First-principles data

Within MS-B86bl, a (001) slab of Nb6Mn5Ru (Immm) (film thickness 6.5 Å) is found to have an electronic density of states near the Fermi level (within about 0.2 eV) of 0.864 states/eV per atom, a spin polarization ratio near the Fermi energy of -39.45 % and a maximum local spin moment of 2.586 μ_B.
A (100) slab of ordered PtGe0.5Sn0.5 (Pmmn) (film thickness 6.0 Å) was studied in DFT-PBEsol, where its electronic density of states near the Fermi level (within about 0.2 eV) equals 0.377 states/eV per atom.
A (100) slab of HfRhNiZn (I-4m2) (film thickness 4.0 Å) was studied in DFT-r2SCAN, where its electronic density of states near the Fermi level (within about 0.2 eV) equals 0.651 states/eV per atom.
A (110) slab of ordered CoIn0.2Al0.8 (P4/mmm) (film thickness 8.0 Å) was studied in rVV10, where its electronic density of states near the Fermi level (within about 0.2 eV) equals 0.843 states/eV per atom.
A (110) slab of ordered TiGe0.5Si1.5 (Pmm2) (film thickness 9.0 Å) was studied in DFT-HSE06 (remark: doubtful), where its electronic density of states near the Fermi level (within about 0.2 eV) equals 0.447 states/eV per atom.
Within optB86b-vdW, a (110) slab of ZrAu2 (I4/mmm) (film thickness 12.5 Å) is found to have an electronic density of states near the Fermi level (within about 0.2 eV) of 0.538 states/eV per atom.
The (010) surface of Sc6SeS5 (C2/m) (11.0 Å film) was studied in DFT-r2SCAN, where its electronic density of states near the Fermi level (within about 0.2 eV) equals 0.386 states/eV per atom.
Within r²SCAN+SOC, a (100) slab of YRh2As2 (P4/nmm) (film thickness 6.2 Å) is found to have an electronic density of states near the Fermi level (within about 0.2 eV) of 0.721 states/eV per atom.